Computed values

* pristine GaAs (110) facet, reacted SF6 (split into F3S (with no bond to the surface) and 3 × F (on Ga)), coverage 0.74 per nm²: r²SCAN on r²SCAN+rVV10 geometries (remark: other products may be lower) adsorption-induced vacuum level shift ΔE_vac (relative to the surface without adsorbate) -0.04 eV
* am-Al2O3 with a surface OH concentration of 7.2 per nm², intact adsorbed Mo(NtBu)2(NMe2)2, coverage 0.45 per nm²: r²SCAN on r²SCAN+rVV10 geometries (remark: one small patch, and a learned potential made the glass; the surface is metastable, as it has a lower form; at best metastable, as a reacted form is lower; a bond of the surface opens) adsorption-induced vacuum level shift ΔE_vac (relative to the surface without adsorbate) -0.82 eV
* clean (-111)-oriented monoclinic HfO2 surface, intact adsorbed AlMe3, coverage 0.76 per nm²: r²SCAN on r²SCAN+rVV10 geometries adsorption-induced vacuum level shift ΔE_vac (relative to the surface without adsorbate) 0.25 eV
* Ge(100)-(2×1), with one Cl on each dimer atom, reacted RuO4 (inserted into a surface bond), coverage 0.78 per nm²: r²SCAN on r²SCAN+rVV10 geometries (remark: other products may be lower) adsorption-induced vacuum level shift ΔE_vac (relative to the surface without adsorbate) 0.08 eV
* low-cristobalite SiO2 (101) facet terminated by single silanols at 4.9/nm², adsorbed product of the step O-SiH3* + N2H4 → O-SiH2(NHNH2)* + H2 (earlier: SiH3(NiPr2) binds at O-H and loses NiPr2 as HNiPr2), coverage 0.61 per nm²: r²SCAN on r²SCAN+rVV10 geometries (remark: the product may have lower forms) adsorption-induced vacuum level shift ΔE_vac (relative to the surface without adsorbate) -0.41 eV
* Si(100)-(2×1) slab with one OH at the same end of every dimer in a row and one H at the opposite end, intact adsorbed HfCp(NMe2)3, coverage 0.85 per nm²: r²SCAN on r²SCAN+rVV10 geometries (remark: the surface is metastable, as it has a lower form) adsorption-induced vacuum level shift ΔE_vac (relative to the surface without adsorbate) -0.77 eV
* hydroxylated β-Ga2O3(010), with 5.8 terminal OH and 5.8 bridging OH per nm², adsorbed product of the step O-ZnEt* + H2O → O-Zn(OH)* + C2H6 (earlier: ZnEt2 binds at O-H and loses Et as C2H6), coverage 0.73 per nm²: r²SCAN on r²SCAN+rVV10 geometries (remark: the product may have lower forms) adsorption-induced vacuum level shift ΔE_vac (relative to the surface without adsorbate) -0.44 eV
* wurtzite ZnO(10-10) face after fluorination to 11.9 F atoms per nm², intact adsorbed EtOH, coverage 0.75 per nm²: r²SCAN on r²SCAN+rVV10 geometries (remark: the surface is metastable, as it has a lower form) adsorption-induced vacuum level shift ΔE_vac (relative to the surface without adsorbate) -0.51 eV
* β-Si3N4 (0001) surface without adsorbates, reacted SiH3(NMe2) (split into C2H8NSi (on N and Si) and H (on Si)), coverage 0.67 per nm²: r²SCAN on r²SCAN+rVV10 geometries (remark: the surface is metastable, as it has a lower form; other products may be lower) adsorption-induced vacuum level shift ΔE_vac (relative to the surface without adsorbate) -0.97 eV
* (100) surface of Si0.5Ge0.5 with each dimer capped by OH at silicon and H at germanium, the groups alternating sides along the row, reacted SiHMe3 (split into C3H10OSi (with OH from the slab, with no bond to the surface) and H (on Si)), coverage 0.82 per nm²: r²SCAN on r²SCAN+rVV10 geometries (remark: one random arrangement of the alloy; other products may be lower) adsorption-induced vacuum level shift ΔE_vac (relative to the surface without adsorbate) -0.01 eV